Task: estimate the HSE06 result for the (10-10) surface plane of rhombohedral intermetallic TiNbMo4Ru2 (R-3m) (3.8 Å slab).
Answer: work function 3.87 eV

Q: What does r2SCAN give for the (001) surface plane of monoclinic intermetallic Pd8Cu2In (C2/m) (11.8 Å slab)?
A: The work function is 4.72 eV.

Q: What does PBEsol give for the (110) surface of FeCoSb4 (P2/m) (11.2 Å film)?
A: The work function is 4.58 eV.

Task: estimate the HSE06 result for the (11-20) surface plane of rhombohedral intermetallic CoPdNi2 (R3m) (5.1 Å slab) (remark: doubtful: the run may have ended in a false, metastable or unconverged electronic or spin state).
Answer: work function 4.30 eV

Task: estimate the r2SCAN result for the (110) surface plane of tetragonal intermetallic Y4ScCu5 (P4/mmm) (9.6 Å slab).
Answer: work function 3.27 eV

Task: estimate the rev-vdW-DF2 result for the (110) surface plane of cubic intermetallic HfPdAgAl (F-43m) (13.6 Å slab).
Answer: work function 4.43 eV

Q: What does r2SCAN give for a vanadium atom occupying a tantalum lattice site in a sheet of Hf2TaS3Se3 (25% V doping)?
A: The work function is 5.15 eV.

Q: What does r2SCAN give for the (100) surface of CaZnGa3 (I-4m2) (8.3 Å film)?
A: The work function is 3.93 eV.

Task: estimate the mBEEF result for the (010) surface of AgInTiS3 (Cmcm) (7.6 Å film).
Answer: work function 4.44 eV

Task: estimate the r2SCAN result for the (001) surface plane of monoclinic intermetallic Mn2Ni4Zn3 (C2/m) (7.4 Å slab).
Answer: work function 4.30 eV

Task: estimate the PBEsol result for the (001) surface plane of bct tin (I4/mmm) (11.8 Å slab).
Answer: work function 4.18 eV
Experiment gives Sn (β (white), I41/amd) a work function of 4.42 eV (photoelectric).

Q: What does PBEsol give for the (010) surface plane of monoclinic intermetallic Zr2Pt2Ga (C2/c) (11.2 Å slab)?
A: The work function is 3.87 eV.

Task: estimate the r²SCAN+SOC result for the (11-20) surface plane of trigonal Y3AsS2 (P-3m1) (7.9 Å slab).
Answer: work function 2.99 eV

Q: What does PBEsol give for the (001) surface plane of orthorhombic intermetallic ScHfAg (Pnma) (18.1 Å slab)?
A: The work function is 3.82 eV.

Task: estimate the PBEsol result for the (110) surface plane of tetragonal intermetallic Ca3Y (P4/nmm) (8.0 Å slab).
Answer: work function 2.82 eV

Task: estimate the PBEsol result for the (110) surface of ScZrNi2 (Fm-3m) (4.5 Å film).
Answer: work function 3.44 eV

Task: estimate the HSE06 result for the (10-10) surface plane of hexagonal niobium molybdenum silicide NbMoSi (P-62m) (6.0 Å slab).
Answer: work function 4.38 eV

Task: estimate the PBEsol result for the (110) surface plane of tetragonal intermetallic Fe3Al5 (P4/mmm) (4.1 Å slab).
Answer: work function 4.51 eV

Task: estimate the r2SCAN result for the (11-20) surface of SrAl2 (P6/mmm) (9.3 Å film).
Answer: work function 3.73 eV

Q: What does r2SCAN give for the (100) surface plane of tetragonal lanthanum iron germanide LaFeGe3 (I4mm) (8.6 Å slab) (remark: doubtful)?
A: The work function is 3.81 eV.

Task: estimate the r2SCAN result for the (010) surface plane of orthorhombic intermetallic SrMg5In2 (Immm) (4.3 Å slab).
Answer: work function 3.21 eV

Q: What does HSE06 give for the (110) surface plane of cubic intermetallic TaNbMoCr (F-43m) (8.9 Å slab)?
A: The work function is 4.64 eV.

Task: estimate the HSE06 result for the (100) surface plane of orthorhombic zirconium molybdenum germanide ZrMoGe (Pnma) (14.0 Å slab).
Answer: work function 2.88 eV

Q: What does PBEsol give for the (10-11) surface plane of rhombohedral intermetallic Mo6Cr7 (R-3m) (12.3 Å slab)?
A: The work function is 4.32 eV.

Q: What does PBEsol give for the (110) surface plane of cubic intermetallic ZrCu2Zn (Fm-3m) (8.7 Å slab)?
A: The work function is 3.95 eV.

Q: What does vdW-DF give for the (100) surface of NbRuAu (Cmcm) (7.6 Å film)?
A: The work function is 3.85 eV.

Q: What does HSEsol give for the (100) surface plane of tetragonal strontium gallium nitride SrGaN (P4/nmm) (9.4 Å slab) (remark: doubtful: this k-mesh is coarse for a metal)?
A: The work function is 2.84 eV.

Task: estimate the r2SCAN result for the (11-20) surface plane of hexagonal scandium indium selenide Sc2InSe (P63/mmc) (5.4 Å slab).
Answer: work function 3.37 eV

Task: estimate the LDA result for the (100) surface plane of tetragonal intermetallic Sc2In3 (P4/m) (17.7 Å slab).
Answer: work function 4.03 eV

Task: estimate the HSE12s result for the (100) surface plane of tetragonal hafnium ruthenium silicide Hf2RuSi2 (P4/mbm) (12.5 Å slab).
Answer: work function 4.19 eV

Task: estimate the HISS result for the (101) surface of Lu2Au2Sn (P42/mnm) (10.5 Å film).
Answer: work function 3.82 eV

Task: estimate the vdW-DF2 result for the (101) surface of Cu2O (P43212) (3.5 Å film).
Answer: work function 5.21 eV
Experimentally, Cu2O (Pn-3m) has a work function of 5.15 eV (photoemission).